formula & case & method & remark & result \\
\hline
L12 Al3Sc(111) / 11 atomic planes of Ta-terminated rock-salt TaN(111) / L12 Al3Sc(111) junction & lowest layer named first, shared in-plane supercell holding 4:13:4 surface cells, peak strain 2.1%, angle between close-packed rows across the lower interface 14°, across the upper 14°, metal on the two sides in twinned orientations & r2SCAN & an idealized interface & interplanar spacing across the interface between TaN and the upper Al3Sc 2.40 Å; nearest-neighbor N-Al distance (shortest) across the upper TaN/Al3Sc interface 3.58 Å; nearest-neighbor N-Sc distance (shortest) across the upper TaN/Al3Sc interface 3.78 Å; nearest-neighbor Ta-Al distance (shortest) across the upper TaN/Al3Sc interface 2.65 Å; nearest-neighbor Ta-Sc distance (shortest) across the upper TaN/Al3Sc interface 2.85 Å \\
Rh/TaC/Rh sandwich with fcc (111) metal and a 4-plane B1 TaC(001) interlayer & layers given from bottom to top, coincidence supercell of 5:3:5 surface cells, strain ≤ 2.9%, close-packed directions rotated by 14° then 14° from one crystal to the next, both leads in the same orientation & r2SCAN & an idealized interface & spacing between the terminal TaC plane and the first plane of the upper Rh 2.22 Å; minimum C-Rh distance at the interface between the TaC and the upper Rh 2.07 Å; minimum Ta-Rh distance at the interface between the TaC and the upper Rh 2.57 Å \\
rock-salt TiN(001) / CsCl-type RuAl(110) junction & stacking from bottom to top, 4:3 coincidence cell, strain ≤ 2.9%, close-packed rows rotated by 11° from one crystal to the next & r2SCAN & an idealized interface & interlayer spacing (between the lower TiN and the upper RuAl) 2.37 Å; smallest nearest-neighbour N–Al separation between the lower TiN and upper RuAl crystals 2.39 Å; smallest nearest-neighbour N–Ru separation between the lower TiN and upper RuAl crystals 2.16 Å; smallest nearest-neighbour Ti–Al separation between the lower TiN and upper RuAl crystals 2.80 Å; smallest nearest-neighbour Ti–Ru separation between the lower TiN and upper RuAl crystals 2.26 Å \\
CsCl-type RhAl(110)–rock-salt TaN(111)–CsCl-type RhAl(110) trilayer with 7 atomic planes of N-terminated TaN & bottom/middle/top, surface cell ratio 8:12:8, ε_max = 2.9%, in-plane rotation of close-packed rows between adjacent crystals 7° (lower interface), 7° (upper interface) & r2SCAN & an idealized interface; a layer is distorted or partly rebuilt & interplanar spacing across the interface between TaN and the upper RhAl 1.94 Å; nearest-neighbor N-Al distance (shortest) across the upper TaN/RhAl interface 1.94 Å; nearest-neighbor N-Rh distance (shortest) across the upper TaN/RhAl interface 2.17 Å; nearest-neighbor Ta-Al distance (shortest) across the upper TaN/RhAl interface 3.07 Å; nearest-neighbor Ta-Rh distance (shortest) across the upper TaN/RhAl interface 2.76 Å \\
bcc Mo(001) / Si-terminated fluorite CoSi2(001) junction & stacking from bottom to top, 13:9 coincidence cell, strain ≤ 0.4%, close-packed rows rotated by 34° from one crystal to the next & r2SCAN & an idealized interface & interlayer spacing between the lower Mo and the upper CoSi2 1.74 Å; minimum Mo-Si interatomic distance, lower Mo to upper CoSi2 2.38 Å; minimum Mo-Co interatomic distance, lower Mo to upper CoSi2 2.84 Å \\
bcc Mo(110) / C54 TiSi2(001) junction & written from lowest layer to highest, supercell of 11:4 surface cells, strained by no more than 2%, each crystal's close-packed rows at 12° to those just beneath, a-axis shortest, c-axis longest & r2SCAN & an idealized interface & interlayer spacing between the lower Mo and the upper TiSi2 2.23 Å; minimum Mo-Si interatomic distance, lower Mo to upper TiSi2 2.44 Å; minimum Mo-Ti interatomic distance, lower Mo to upper TiSi2 2.54 Å \\
CsCl-type NiAl(110)–rock-salt TaN(111)–CsCl-type NiAl(110) trilayer with 3 atomic planes of Ta-terminated TaN & bottom/middle/top, surface cell ratio 8:11:8, ε_max = 2.4%, in-plane rotation of close-packed rows between adjacent crystals 8° (lower interface), 8° (upper interface) & r2SCAN & an idealized interface & interplanar spacing across the interface between the lower NiAl and the TaN 2.28 Å; nearest-neighbour Al–N spacing (minimum) between the underlying NiAl and the TaN 3.55 Å; nearest-neighbour Al–Ta spacing (minimum) between the underlying NiAl and the TaN 2.65 Å; nearest-neighbour Ni–N spacing (minimum) between the underlying NiAl and the TaN 3.48 Å; nearest-neighbour Ni–Ta spacing (minimum) between the underlying NiAl and the TaN 2.45 Å \\
the hcp Ru(0001) / δ-Ni2Si(010) junction & listed from the bottom up, matched at 11:2 surface cells, strained by up to 1.8%, each crystal's close-packed rows turned from the last one's by 1° & r2SCAN & an idealized interface & interlayer spacing between the lower Ru and the upper Ni2Si 2.12 Å; minimum Ru-Si interatomic distance, lower Ru to upper Ni2Si 2.40 Å; minimum Ru-Ni interatomic distance, lower Ru to upper Ni2Si 2.43 Å \\
hcp Ru(0001) / one sheet of graphene / CsCl-type NiAl(110) junction & layers listed bottom up, coincidence at 15:18:8 surface cells, strain ≤ 2.6%, successive twists 18° then 19° between close-packed directions, zigzag direction for the 2D sheet & r²SCAN+rVV10 & an idealized interface; a lower structure may exist & interlayer spacing (between the graphene and the upper NiAl) 3.46 Å; shortest C-Al distance (between the graphene and the upper NiAl) 3.10 Å; shortest C-Ni distance (between the graphene and the upper NiAl) 3.02 Å \\
fcc Cu(111)/TaN(111)/fcc Cu(111) junction with 11 atomic layers of Ta-terminated rock-salt TaN & layers given from bottom to top, coincidence supercell of 13:9:13 surface cells, strain ≤ 1.5%, close-packed directions rotated by 14° then 14° from one crystal to the next, both leads in the same orientation & r2SCAN & an idealized interface; a lower structure may exist & interlayer spacing between the lower Cu and the TaN 2.21 Å; shortest interfacial Cu-N distance, bottom Cu to TaN 3.47 Å; shortest interfacial Cu-Ta distance, bottom Cu to TaN 2.47 Å \\
the hcp Ti(0001) / fcc Rh(111) junction & listed from the bottom up, matched at 13:16 surface cells, strained by up to 0.8%, each crystal's close-packed rows turned from the last one's by 14° & r2SCAN & an idealized interface & d_interlayer (bottom Ti/top Rh) 2.10 Å; minimum Ti-Rh distance between the bottom Ti layer and the top Rh layer 2.29 Å \\
W-terminated WC-type WC(0001) / fcc Cu(111) junction & stacking from bottom to top, 3:4 coincidence cell, strain ≤ 0.1%, close-packed rows rotated by 30° from one crystal to the next & r2SCAN & an idealized interface & interlayer spacing (between the lower WC and the upper Cu) 2.27 Å; closest C–Cu contact between the WC below and the copper above 3.69 Å; closest W–Cu contact between the WC below and the copper above 2.52 Å \\